Simulation summary

Compound; Symmetry; System; Theory; Result; experiment
CaPdSn; Pnma; -; r²SCAN+DMFT at 600 K with a fixed double counting, paramagnetic; "DMFT gap in the paramagnetic phase 0.0 eV; m*/m_DFT from DMFT 1.01; DMFT electronic specific heat coefficient per formula unit 2.3 mJ/(mol K²); maximum root-mean-square z component of the instantaneous local moment in DMFT 0.59 μB; largest long-time local moment (z component, paramagnetic DMFT) 0.01 μB"; -
Fe6NiPt; Fm-3m; double counting: fixed, bands: pbesol, kelvin: 600; PBEsol+DMFT at 600 K with a fixed double counting, paramagnetic; "DMFT gap in the paramagnetic phase 0.0 eV; largest long-time local moment (z component, paramagnetic DMFT) 2.04 μB; maximum root-mean-square z component of the instantaneous local moment in DMFT 2.52 μB"; -
hexagonal Ti2Fe3Si; P63/mmc, #194; double counting: fixed, bands: pbesol, kelvin: 600; PBEsol+DMFT at 600 K with a fixed double counting, paramagnetic; "DMFT gap in the paramagnetic phase 0.0 eV; m*/m_DFT from DMFT 2.26; DMFT electronic specific heat coefficient per formula unit 80.6 mJ/(mol K²); largest long-time local moment (z component, paramagnetic DMFT) 0.91 μB; maximum root-mean-square z component of the instantaneous local moment in DMFT 1.94 μB"; -
monoclinic vanadium tetrafluoride (VF4); P21/c, #14; double counting: fixed, bands: pbesol, kelvin: 600; PBEsol+DMFT at 600 K with a fixed double counting, paramagnetic; "DMFT gap in the paramagnetic phase 1.1 eV; largest long-time local moment (z component, paramagnetic DMFT) 1.02 μB; maximum root-mean-square z component of the instantaneous local moment in DMFT 1.49 μB"; -
epsilon-FeSi; P213; double counting: fixed, bands: pbesol, kelvin: 600; PBEsol+DMFT at 600 K with a fixed double counting, paramagnetic; "DMFT gap in the paramagnetic phase 0.0 eV; largest long-time local moment (z component, paramagnetic DMFT) 0.40 μB; maximum root-mean-square z component of the instantaneous local moment in DMFT 1.66 μB"; FeSi (B20 (ε), P213): band gap = 0.05 eV
Ba2Fe3IrAs4; P4/nmm; -; r²SCAN+DMFT at 600 K with a fixed double counting, paramagnetic; "DMFT gap in the paramagnetic phase 0.0 eV; maximum root-mean-square z component of the instantaneous local moment in DMFT 2.64 μB; largest long-time local moment (z component, paramagnetic DMFT) 2.34 μB"; -
FeCoPd3Ge3; P-31m; double counting: fixed, bands: r2scan, kelvin: 600; r²SCAN+DMFT at 600 K with a fixed double counting, paramagnetic; "DMFT gap in the paramagnetic phase 0.0 eV; largest long-time local moment (z component, paramagnetic DMFT) 1.67 μB; maximum root-mean-square z component of the instantaneous local moment in DMFT 2.18 μB"; -
monoclinic Li2AgSiO4; C2/c, #15; double counting: following, kelvin: 600; r²SCAN+DMFT at 600 K, paramagnetic; "DMFT gap in the paramagnetic phase 1.4 eV; largest long-time local moment (z component, paramagnetic DMFT) 0.66 μB; maximum root-mean-square z component of the instantaneous local moment in DMFT 0.83 μB"; -
Y2Ru2Al; Immm; -; r²SCAN+DMFT at 600 K with a fixed double counting, paramagnetic; "DMFT gap in the paramagnetic phase 0.0 eV; m*/m_DFT from DMFT 1.08; DMFT electronic specific heat coefficient per formula unit 7.9 mJ/(mol K²); maximum root-mean-square z component of the instantaneous local moment in DMFT 1.43 μB; largest long-time local moment (z component, paramagnetic DMFT) 0.07 μB"; -
LaNiO2; C2/m; double counting: following, bands: r2scan, kelvin: 600; r²SCAN+DMFT at 600 K with no U on the anions, paramagnetic; "DMFT gap in the paramagnetic phase 2.1 eV; largest long-time local moment (z component, paramagnetic DMFT) 1.03 μB; maximum root-mean-square z component of the instantaneous local moment in DMFT 1.18 μB"; -
hexagonal ScMoCrMn3; P63mc, #186; u: 6.0, double counting: fixed, bands: r2scan, kelvin: 600; r²SCAN+DMFT at 600 K with U = 6 eV and a fixed double counting, paramagnetic; "DMFT gap in the paramagnetic phase 0.0 eV; largest long-time local moment (z component, paramagnetic DMFT) 0.92 μB; maximum root-mean-square z component of the instantaneous local moment in DMFT 2.30 μB"; -
monoclinic NaCaNi2Ti8N12; C2/m, #12; -; PBEsol+DMFT at 600 K with a fixed double counting, paramagnetic; "DMFT gap in the paramagnetic phase 0.0 eV; m*/m_DFT from DMFT 1.98; DMFT electronic specific heat coefficient per formula unit 48.2 mJ/(mol K²); maximum root-mean-square z component of the instantaneous local moment in DMFT 1.39 μB; largest long-time local moment (z component, paramagnetic DMFT) 0.50 μB"; -